{"formula": "Si (silicon)", "case": "O_{Si} center, 0 charge state, C_2v configuration", "xc": "DFT-r2SCAN", "mean O–Si distance over 2 neighbors of the defect O atom in a 64-site cell with one k-point [Å]": 1.694, "net spin magnetic moment [μ_B]": 0}